Computed values

Crystal, Case, Method, Remark, Result
aqueous [Cu(NH3)4]⁺, "tetrahedral, singlet", B3LYP-D4/C-PCM with no outer waters, -, N-H bond length of the most positive H 1.023 Å; zero-point energy 387.8 kJ/mol; harmonic wavenumber of the symmetric stretch of the bonds to Cu 300 cm-1; coordination number of Cu 4
"vacancy-compensated Ca-doped Pca2₁ ZrO₂, Ca on 3.12% of cation sites and vacancies on 1.56% of O sites", "(111) thin film, in-plane biaxial strain 0%, one Zr₃₁CaO₆₃ quasirandom supercell, homogeneous ferroelectric switching along the polar/spacer layer-exchange path", r2SCAN+rVV10, -, volume per cation site (at the transition state) 34.08 Å³; computed band gap (at the transition state) 4.17 eV
single B-for-W substitution 3.1 Å under the terminating Si plane of tetragonal WSi₂(112), B displaced from the lattice site after relaxation, BEEF-vdW on rescaled rev-vdW-DF2 geometries, "the same calculation in rev-vdW-DF2 missed its lab check on pure metals; a host atom moved far off its site; metastable, as the impurity lies lower away from the site", "substitution energy (B taken from gaseous BH3 minus 3/2 H2, W returned to solid W) 2.34 eV; segregation energy (from the like site 5.1 Å deep, negative if this site is favored) -1.37 eV"
gaseous IrBr(CO)3, name: bromotricarbonyliridium, binary-encounter-Bethe (BEB) theory on Hartree-Fock orbitals with an ωB97M-V threshold, not checked against measurements; Hartree-Fock's electronic state may differ from DFT's, "electron-impact ionization rate coefficient (Maxwellian electrons, kT = 2 eV) 5e-16 m³/s; electron-impact ionization rate coefficient (Maxwellian electrons, kT = 3 eV) 3.7e-15 m³/s; electron-impact ionization rate coefficient (Maxwellian electrons, kT = 5 eV) 2.2e-14 m³/s; electron-impact ionization rate coefficient (Maxwellian electrons, kT = 10 eV) 1.1e-13 m³/s"